Simulation summary

Formula; System; Functional; Hirshfeld charge on the Ir in the product [e]
gas-phase oxidative addition of CH4 to Ir(acac) giving IrH(acac)(CH3); acac: acetylacetonate; ωB97X-D3(BJ); 0.14